Simulation summary

Crystal, Case, Functional, Remark, Zirconium-91 principal hyperfine coupling (smallest in magnitude) [MHz], ⁹¹Zr principal hyperfine coupling constant of intermediate magnitude [MHz], Largest-magnitude principal value of the ⁹¹Zr hyperfine tensor [MHz]
monoclinic HfO2, "sulfur–zirconium complex (S_O–Zr_Hf), charge +1, spin 1/2, on the O site with 3 Hf at a mean 2.08 Å, about C1 symmetry, nucleus: Zr with 6 O at 2.04 to 2.23 Å and 1 S at 2.89 Å, part of the defect, 2.89 Å from the atom with the most spin", DFT-HSE06, this charge is never the stable one; the isotropic part is numerically unsure by about 3 MHz; the isotropic part lacks core polarization, -0.95, -1.22, -10.0